Calculated properties

With rev-vdW-DF2, we obtain for C40 tantalum digermanide an average DOS within approximately ±0.2 eV of the Fermi level of 0.377 states/eV per atom.